Computed values

ωB97X-D3(BJ) predicts that the homogeneous gas reaction in which RuCl2(CO)2 oxidatively adds CH3CH2I to afford Ru(C2H5)Cl2I(CO)2 (remark: a species has a lower, rearranged form) has a Hirshfeld atomic charge q(Ru) in the product of 0.35 e.